First-principles data

We ran PBEsol on NbCrP (P-62m) and found that its transverse speed of sound in a polycrystal is 3.897 km/s and its elastic Debye temperature is 550.8 K.

We ran HSE06 on a neutral Hg-site vacancy in HgBeS<sub>2</sub> (R3m) (28 atoms per supercell, pure elements as reference) (remark: doubtful: it includes the strain energy of another functional's geometry) and found that its formation energy is 2.27 eV.

When a Sn substitutional on Sb in Hf<sub>4</sub>SbAs<sub>2</sub>P (P-6m2) (site fraction 1/4) is calculated with OFR2 (remark: doubtful: it includes the strain energy of another functional's geometry), the substitution energy is 0.69 eV.

When Ru<sub>2</sub>ZrBa<sub>3</sub>O<sub>9</sub> (P6<sub>3</sub>/mmc) is calculated with PBEsol, the formation energy is -2.41 eV per atom.

We ran HSE06 on CaAlSiN3 (P21) and found that its lattice constant a is 5.645 Å, its lattice constant b is 5.035 Å, its lattice constant c is 5.662 Å, its density is 3.257 g/cm³, its mean distance to the nearest neighbour is 1.867 Å and its β of the conventional cell is 119.6 °. Experiment gives CaAlSiN3 (Cmc21) a density of 3.26 g/cm³ (Eu2+-activated phosphor).

We ran PBEsol on the (001) Zn<sub>2</sub>Fe surface (I4<sub>1</sub>/amd) (film thickness 21.8 Å) and found that its density of states within about 0.2 eV of the Fermi level is 0.602 states/eV per atom, its spin polarisation near the Fermi level is -46.11 % and its largest spin moment on one atom is 2.292 μB.

We ran r2SCAN+D3(BJ)+SOC on the (11-20) AgPdLa<sub>2</sub>Ge<sub>2</sub> surface (P-6m2) (film thickness 8.8 Å) and found that its density of states within about 0.2 eV of the Fermi level is 0.779 states/eV per atom.

We ran rev-vdW-DF2 on the (11-20) surface of CaAuAs (P-6m2) (19.5 Å film) and found that its work function is 4.09 eV.

When the (101) Rh<sub>2</sub>FeTi<sub>3</sub> surface (P4/mmm) (film thickness 11.2 Å) is calculated with PET-OMat-S (machine-learned potential), the surface energy is 2.18 J/m².

We ran r2SCAN+SOC on the (110) surface of SrHN (I4mm) (7.9 Å film) (remark: doubtful: this method may have relaxed the cell to another structure than the given one) and found that its electron affinity is 1.09 eV.

We ran PET-OMat-S (machine-learned potential) on the (001) PbBa<sub>2</sub> surface (Pnma) (film thickness 21.2 Å) and found that its surface energy is 0.51 J/m².

We ran PBEsol on a neutral Ti-site vacancy (site 2 of 2) in Al<sub>2</sub>InNiIr<sub>2</sub>Ti<sub>3</sub> (Amm2) (27 atoms per supercell, pure elements as reference) and found that its formation energy is 3.18 eV.

We ran r2SCAN on the (111) face of Cs₂TaI₆ (#225) (6.6 Å slab) and found that its density of states within about 0.2 eV of the Fermi level is 1.215 states/eV per atom.

We ran BEEF-vdW on Ga substituting for Co in Co2HfSi2 (I4/mmm) (1 in 10) and found that its substitution energy is 1.93 eV.

When an atomically thin sheet of nickel diselenide (NiSe<sub>2</sub>) (P-3m1) (5L) is calculated with optB86b-vdW, the density of states within about 0.2 eV of the Fermi level is 0.496 states/eV per atom.

We ran r2SCAN on the (010) arsenopyrite-type iridium pernitride surface (film thickness 4.9 Å) and found that its surface energy is 0.91 J/m².